Calculated properties

## reaction Co(Me-amd)2(g) + 6 SiH2Cl2(g) → CoSi2(s) + 4 SiHCl3(g) + 2 C2H2(g) + 4 HCN(g) + 9 H2(g), Me-amd: N,N'-dimethylacetamidinate
optB88-vdW//rev-vdW-DF2 results
remark: this method missed its lab check, putting depositions too far uphill
reaction energy (electronic): 9.30 eV
ΔG at 200 °C with each gas at 1 bar: 0.35 eV
ΔG at 300 °C with each gas at 1 bar: -1.16 eV
ΔG at 400 °C with each gas at 1 bar: -2.70 eV

## Ru(0001), with a full layer of H in fcc hollows, Hf atom (in a molecule with no bond to the surface; bonded to 4 I) of intact adsorbed HfI4, coverage 0.99 per nm²
r2SCAN on r2SCAN+rVV10 geometries results
Bader effective charge of hafnium in the ground state: 1.92 e

## InAlP2:C (P-4m2, [C] = 6.8×10²⁰ cm⁻³, 6.25% of In sites), long-range-ordered alloy, q = 0 dopant with periodic images, r2SCAN lattice of the undoped host, site point group m, no SOC
TASK on r2SCAN geometries results
remark: not checked against measurements; another form is close in energy, and other methods may prefer it
net magnetic moment per dopant: 1 μ_B
C local moment: 0.39 μ_B
moment carried by the atoms neighbouring carbon: 0.02 μ_B

## low quartz (SiO2), nearest-neighbor As_Si–Ga_Si pair, charge +1, spin 1/2, about C1 symmetry, nucleus: As with 4 O at 1.65 to 1.68 Å, part of the defect, 4.39 Å from the atom with the most spin
DD-PBE0 on HSE06 geometries results
remark: HSE06, which gave the structure, may spread the hole too far
eQV_zz/h at the ⁷⁵As nucleus: -42.6 MHz
spin density integrated over the atom's Voronoi cell: 0.000 electrons

## amorphous HfO2 with 6.7 OH groups/nm², Ta atom (in C12H29N3Ta; bonded to 3 N, and to 2 O of the surface) of the adsorbed product of the step O-H* + Ta(NtBu)(NEt2)3 → O-Ta(NtBu)(NEt2)2* + HNEt2, θ = 0.84 nm⁻²
PBEsol ΔSCF on r2SCAN+rVV10 geometries results
remark: not checked against measurements; one small patch, and a learned potential made the glass; the product may have lower forms; less sure for a transition metal in a compound
core-level Ta 4f7/2 binding-energy shift (relative to Ta bonded to 4 N in gaseous Ta(NtBu)(NEt2)3): -0.34 eV

## bare (110)-oriented molybdenum surface, surface Mo atom (bonded to 10 Mo, and to 2 C of the adsorbate; level with the adsorbate-free surface's top heavy atom; one of 3 alike) beside intact adsorbed Ru(acac)3, θ = 0.65 nm⁻²
PBEsol ΔSCF on r2SCAN+rVV10 geometries results
remark: its lab check passed, but had no case like this; partly dissociated, with a bond stretched by over 18%; at best metastable, as a reacted form is lower
Mo 3d5/2 BE (vs. EF, one-point calibration to experiment): 227.66 eV
Mo 3d5/2 CLS relative to the substrate component: -0.24 eV

## gaseous GeCl3(NCO), name: trichloro(isocyanato)germane
G0W0@ωB97X-D3(BJ)//ωB97X-D3(BJ) results
remark: not checked against measurements
ionisation energy of occupied level 11, counted from the highest, degenerate levels grouped: 20.4 eV
ionisation energy of occupied level 12, counted from the highest, degenerate levels grouped: 25.7 eV
ionisation energy of occupied level 13, counted from the highest, degenerate levels grouped: 26.9 eV
ionisation energy of occupied level 14, counted from the highest, degenerate levels grouped: 29.6 eV
ionisation energy of occupied level 15, counted from the highest, degenerate levels grouped: 34.7 eV

## Ru2Al3 (I4/mmm), In on Ru's site
optB86b-vdW on r2SCAN geometries results
remark: not checked against measurements
In impurity formation energy, referenced to bulk In and bulk Ru: 2.49 eV

## ligand release Al(CH3CH(CH2)CH3)Cl2* → AlCl2* + CH3CH(CH2)CH3* on the Al-terminated D023 ZrAl3(110) slab
RPBE//rev-vdW-DF2 results
remark: this method puts whole depositions too far uphill
reaction energy for separately adsorbed reactants and products: 0.13 eV

## breakup of surface-bound Ir(CH2CCH2)(CO)3 into adsorbed Ir(CO)3 and CH2CCH2 fragments on the (111) face of iridium already carrying 6.2 CH3C per square nanometer, 1.61 nm² surface supercell
rev-vdW-DF2 results
Ir-C separation at the saddle point for the dissociating bond: 2.67 angstrom
ν‡ (magnitude of the imaginary frequency, fixed slab): 93 cm^-1
Q_ads^TS (Bader, net): -0.73 e
zero-point energy contribution to the forward activation barrier: -0.01 eV

## SiO2 on the (110) surface of Si0.75Ge0.25 constrained in plane to the silicon lattice, O atom (bonded to 2 Si at 1.61 to 1.68 Å with an angle of 140°; 3.3 Å from the defect's centre; 0.8 Å into the amorphous SiO2 from the interface) at a Si dangling bond (backed by three Si, a centre of the Pb family) (charge -1; 0.5 Å into the Si0.75Ge0.25 from the interface) in a stack
PBEsol ΔSCF on HSE06 geometries results
remark: atoms' shifts narrowly missed their lab check; one small model of the interface
O 1s chemical shift from the average binding energy in the bulk-like region of the amorphous SiO2 in the absence of the defect: -1.39 eV
initial-state component of the O 1s binding-energy shift, referenced to the average peak position inside the pristine a-SiO2: -0.36 eV
screening contribution to the O 1s binding-energy shift with respect to the average inside the a-SiO2 without the defect: -1.03 eV

## (111) surface of silicon with one H atop every top-layer Si atom, etch step (*Si)SiI3 + I(g) → *Si• + SiI4(g) (I• breaking the last Si-Si back bond; once the site has reacted with 2 HI), surface unit cell of 1.15 nm²
rev-vdW-DF2//r2SCAN+rVV10 results
remark: not checked against measurements; its electronic state is in doubt; other bonds change too; without the halogen atom's spin-orbit coupling
reaction energy at infinite separation of both reactants and products: -1.44 eV

## amorphous In-Ga oxide (In:Ga = 1:5), O atom (bonded to 2 In and 1 Ga; 3.55 Å from the defect) at interstitial H (charge +1; as a hydroxyl; nearest metals Ga at 2.4 Å, In at 2.6 Å, Ga at 2.7 Å, Ga at 2.9 Å and Ga at 3.0 Å)
DFT (r2SCAN) results
remark: such values missed their lab check; a learned potential made the glass
oxygen-17 quadrupolar coupling C_Q: 4.49 MHz
ηQ: 0.75

## diffusion of the interstitial H along the Σ11 (113)[1-10] symmetric tilt grain boundary in L12 Al3Sc
DFT-PBEsol results
remark: not checked against measurements
ΔEm ([1-10]): 0.61 eV
ΔEm ([33-2]): 0.76 eV
excess migration barrier over bulk for the easiest direction: 0.41 eV
migration barrier in the easiest direction minus the bulk's, plus the segregation energy: -0.28 eV

## orthorhombic ZrSi2 (Cmcm), interstitial chlorine (Cl_i) diffusion, at the highest saddle point of the 3D migration path, Cl with 2 Si and 3 Zr neighbors and host Si off-site, while at the energy minimum Cl displaces one Si and sits on its site
DFT (r2SCAN) results
closest Cl-Si contact: 2.13 angstrom
closest Cl-Zr contact: 2.43 angstrom
shortest distance from Cl to the ideal lattice position of a remaining Si atom: 1.59 angstrom
separation between the chlorine atom and the closest vacant silicon lattice site: 2.1 angstrom

## AlN(0001) with 3 F per 4 outermost Al atoms, after adsorbing 2.0 HF per nm², surface unit cell of 1.00 nm²
HSE06//r2SCAN+rVV10 results
remark: a rebuilt layer, which a real surface needn't reach; the polar slab has an unscreened field
HOMO level of the slab's upper half relative to vacuum: -9.11 eV
lowest unoccupied state in the upper half of the slab, referenced to the vacuum level: -3.32 eV

## Si40O70 model of amorphous SiOₓ with x = 1.75, one N2 molecule, at one cell's bottleneck, in a ring of 8 Si and 8 O atoms, centred 2.34 Å from the nearest atom of the undisturbed glass, closest contact N to O 2.64 Å, at the transition state
r2SCAN+rVV10 results
remark: the glass is a bond-switching model
largest harmonic wavenumber of the guest species with the host immobilized: 2500 cm^-1
guest harm. vib. freq. (2nd highest, glass fixed): 230 cm^-1
3rd highest harmonic frequency of the guest (host atoms fixed): 190 cm^-1
4th highest harmonic frequency from the guest-only partial Hessian: 160 cm^-1
5th highest harmonic frequency from the guest-only partial Hessian: 100 cm^-1

## gaseous Mg(iPr-amd)2, name: bis(N,N'-diisopropylacetamidinato)magnesium
binary-encounter-Bethe (BEB) theory on G0W0 levels//ωB97X-D3(BJ) results
remark: not checked against measurements
Maxwellian electron-impact ionization rate coefficient at Te = 2 eV: 2e-15 m³/s
Maxwellian electron-impact ionization rate coefficient at Te = 3 eV: 1.4e-14 m³/s
Maxwellian electron-impact ionization rate coefficient at Te = 5 eV: 8.3e-14 m³/s
Maxwellian electron-impact ionization rate coefficient at Te = 10 eV: 4.2e-13 m³/s

## the reaction Si2H6* + F* → SiH3SiH2* + HF* on Si-terminated tetragonal MoSi2(112) precovered with 14.5 F per nm², 1.24 nm² cell
rev-vdW-DF2 results
remark: this method missed its lab check on clean surfaces' barriers; the layer has a lower arrangement that the search missed; the barrier may be too high, as the path starts above the reactants' lowest state; the surface itself rearranges; the layer rearranges into a higher form than its reference, and a lower one may exist; may include a further rebuilding of the surface
transition-state energy relative to that on the clean surface, both referenced to the gas phase: 1.53 eV

## amorphous Zr2Al2O7, reaction Al-O + HCl → Al-Cl + H-O of one molecule with one Al-O bond, at one 1.83 Å bond picked as typical, with the attacked Al bonded to 4 O, and the leaving O to 3 Al and 1 Zr at angles of 92°, 101° and 110° to the bond, in the product
r2SCAN+rVV10 results
remark: a learned potential made the glass; other bonds change too; the molecule falls apart with no barrier; the attacked bond doesn't fully break
Bader charge on the attacked Al atom: 2.48 e
Bader charge on the leaving O atom: -1.49 e
Bader charge q of the Cl from the incoming molecule: -0.73 e
Bader charge on the transferred H atom: 0.65 e

## the reaction SiH2F2* → SiH2F* + F* on Ni/Si-terminated NiSi(010) (axes b < a < c)
optB88-vdW//rev-vdW-DF2 results
remark: not checked against measurements; a bond is so stretched that an adsorbate may be little more than its pieces
reaction energy for separately adsorbed reactants and products: -0.38 eV

## an extra F atom in amorphous Ru37Ta37N26, in one cell, at the highest saddle of the easiest endless path, with nearby atoms Ta 2.07, Ta 2.12, Ru 2.17 Å away, without zero-point energy
DFT (r2SCAN) results
remark: not checked against measurements; a most stable site has a host atom moved to another place, and a lower one may have been missed; for H in metallic glasses such barriers are mostly above the measured ones; a learned potential made the glass
activation energy of the diffusion coefficient: 2.90 eV

## bare monoclinic ZrO2(-111), surface O atom (bonded to 3 Zr, and to Ti of the adsorbate; 1.1 Å below the adsorbate-free surface's top heavy atom) beside reacted Ti(OiPr)4 (split into C9H21O3Ti (on O and Zr) and C3H7O (on Zr)), coverage 0.56 per nm²
r2SCAN+rVV10 results
remark: other products may be lower
smallest bond length d(O–Zr): 2.16 angstrom
d_max(O–Zr): 2.20 angstrom
oxygen–titanium bond distance to the adsorbate: 2.12 angstrom

## bare (111)-oriented nickel surface, ordered monolayer of the alcohol C10H5F17O (R-OH → RO* + ½ H2, R = 1H,1H,2H,2H-perfluorodecyl), 3.21 molecules/nm², 1 per cell
r2SCAN+rVV10 on rev-vdW-DF2 geometries results
remark: not checked against measurements; uncertain by about 0.2 μB
coating-induced spin moment change of the ferromagnetic slab: -0.4 μB per molecule